First-principles data

compound & case & functional & remark & Bader charge of the reacting Si atom at the transition state [e] \\
\hline
hydroxylated α-cristobalite SiO$_{2}$(101) (4.9 OH/nm², single silanols) & etch step (*O)3SiF + H2O(g) + H2O(g) → (*O)2SiF(OH) + *OH + H2O(g) (H2O breaking the Si-O back bond, with a second H2O as the proton's relay), 1.63 nm² cell & r2SCAN+rVV10 & charges from the smooth valence density & 3.26 \\